Crystal, Case, Theory, Remark, Result
amorphous In-Zn oxide (In:Zn = 1:1), "O atom (bonded to 4 Zn; 3.68 Å from the defect) at interstitial H (charge +1; as a hydroxyl; nearest metals Zn at 2.4 Å, In at 2.5 Å, Zn at 2.6 Å, In at 2.7 Å and Zn at 2.7 Å)", r2SCAN, such values missed their lab check; a learned potential made the glass; includes a lasting rearrangement of the glass, NQCC C_Q for ¹⁷O 2.44 MHz; EFG asymmetry parameter η 0.34
hydroxylated monoclinic HfO2(001) surface (7.6 bridging OH/nm²), "Ta atom (in Cl4Ta; bonded to 4 Cl, and to 2 O of the surface) of the adsorbed product of the step O-H* + TaCl5 → O-TaCl4* + HCl, coverage 0.95 per nm²", r2SCAN on r2SCAN+rVV10 geometries, the product may have lower forms, "atoms-in-molecules (AIM) charge on Ta in the ground state 2.67 e; final-state Bader charge of Ta, including the core-hole charge 2.42 e; core-hole-induced increase in the adsorbate's Bader electron count (overestimates CT) 0.48"
amorphous Al2O3 with 7.2 OH/nm², "reaction [C11H19O2]* + Mo(CO)6 → [C11H19O2]Mo(CO)5* + CO at a full inhibitor layer of 2,2,6,6-tetramethyl-3,5-heptanedione (enol) (bound by Hthd + OH* → C11H19O2* + H2O; 1.8 per nm²), less one molecule per cell,, 1.11 nm² cell", optB88-vdW//r2SCAN+rVV10, not checked against measurements; one patch of a glass that a learned potential made; the slab has a lower form, "ΔETS (vs. separated reactants) 0.94 eV; surface reaction barrier starting from the adsorbed state 1.83 eV; final-state energy with products adsorbed, relative to reactants at infinite separation 0.36 eV; energy of the separated products relative to the separated reactants 0.63 eV"
H_O in the Ru(0001)/a-SiO2/Ru(0001) stack with 1.1 excess O per nm², "1.3 Å from the electrode's outer plane at interface 1, at a site bonded to 1 Ru + 1 Si, 10.5×10¹³ per cm²", PBEsol, one site in one model; the defect moves or rebonds away from this site, ΔN_Bader of the electrode due to the defect (positive for electrons gained) 0.34; charge state of the H atom by Bader charge partitioning -0.22 e